First-principles data

[PET-OMAD-S (machine-learned potential)] LiAgS2 [Pnnm] (remark: without LO-TO splitting): highest optical phonon frequency at Γ = 326 cm^-1